Simulation summary

Crystal & Symmetry & Case & Method & Remark & Result \\
\hline
W (tungsten) & Pm-3n & vacancy-mediated scandium diffusion, substitutional on the W site, paired with V_W & PBEsol on r²SCAN geometries & not checked against measurements & activation energy for migration in the [010] direction 3.49 eV; upper limit on the migration energy for diffusion in all three dimensions 3.56 eV; highest saddle-point energy for solute jumps, relative to the most stable solute–vacancy pair 3.49 eV; binding energy of the solute–vacancy pair (positive values mean binding) 0.70 eV \\
(101) surface of α-cristobalite SiO2 with 4.9 Q³ silanols per nm² & - & reaction O-SiH3* + MeOH → O-SiH2(OMe)* + H2 (co-reactant's ligand exchange; following O-H* + SiH3(NiPr2) → O-SiH3* + HNiPr2; the grafted Si is bonded to one O of the surface), 1.63 nm² surface cell & r²SCAN+rVV10 & - & zero-point energy correction to the activation barrier from the adsorbed state -0.11 eV; ZPE(TS) − ZPE(separated reactants) -0.05 eV; zero-point correction to the adsorption energy of the unreacted molecule 0.07 eV; change in zero-point energy from isolated reactants to isolated products -0.15 eV \\
gas-phase protolysis Ru(EtCp)(dmpd) + HCOOH → Ru(HCOO)(dmpd) + EtCpH & - & EtCpH: 1-ethylcyclopentadiene, dmpd: 2,4-dimethylpentadienyl & PBE0-D3(BJ)//ωB97X-D3(BJ) & the same calculation in ωB97M-V missed its lab check on transition metals' reaction enthalpies & enthalpy of reaction at 298 K 155.6 kJ mol⁻¹ \\
SiO2 on Si0.75Ge0.25(001) biaxially strained to the Si lattice constant & - & Si atom (bonded to 1 H at 1.47 Å, 2 O at 1.62 to 1.76 Å and 1 Si at 2.31 Å; bonded to the added H; 0.2 Å into the Si0.75Ge0.25 from the interface) at interstitial H (charge +1; 0.4 Å into the amorphous SiO2 from the interface) in a stack & r²SCAN ΔSCF on HSE06 geometries & atoms' shifts narrowly missed their lab check; one small model of the interface; the alloy is an ordered stand-in; includes a wider rearrangement of the stack; the frozen core made Si's shifts 12% too large in test molecules & Si 2p CLS vs. the same atom with the defect absent 0.59 eV \\